First-principles data

| Compound | Space group | Theory | Remark | Result |
|---|---|---|---|---|
| Rb2Pa2Te5 | Cmce | r²SCAN+rVV10 | - | net magnetization 0.22 μB/atom |
| lautarite calcium iodate | - | r²SCAN | - | mean Bader atomic volume of calcium 12.0 Å^3; mean Bader atomic volume of iodine 17.3 Å^3; mean Bader atomic volume of oxygen 15.9 Å^3 |
| SrCa3Si2 | Pmc21 | r²SCAN | - | second-order elastic constant C11 73.7 GPa; second-order elastic constant C12 31.3 GPa; second-order elastic constant C13 20.2 GPa; second-order elastic constant C22 67.9 GPa; second-order elastic constant C23 21.1 GPa; second-order elastic constant C33 61.0 GPa |
| ScRh4ZnGa2 | P4/mmm | r²SCAN | - | rigidity modulus 90.2 GPa; E-modulus 234 GPa; Poisson's ratio 0.30; crystallographic density D_x 9.78 g/cm^3; bulk modulus B 194 GPa; universal elastic anisotropy index 0.03 |
| Tm3U2O10 | C2/m | HSE | 4f levels left out | calculated energy gap 1.60 eV |
| La2RhPd3Sn2 | P3m1 | r²SCAN | - | resistivity × MFP, worst axis 27.6 ×10⁻¹⁶ Ω m² |
| CsErZnSe3 | Cmcm | r²SCAN+rVV10 | - | selenium 4p band centre (filled states only, valence band top at zero) -1.85 eV |
| CaNi2In3 | Cmcm | r²SCAN | - | reflectance at 450 nm 52 %; reflectance at 550 nm 50 %; reflectance at 633 nm 52 %; reflectance at 650 nm 52 % |